Computed values

LiSn4Te5 (space group I4/mmm) by r2SCAN+rVV10 → density ρ 6.17 g/cm3, E_compound − E_competing phases 23 meV/atom, cohesive energy (E_coh) 3.18 eV atom⁻¹, total density of states (TDOS) at EF 0.44 per eV per atom
Zr9O2N4 (space group P-3c1), (11-23) face by DFT (r2SCAN) → r2SCAN-calculated hydrogen adsorption energy ΔE_H -1.30 eV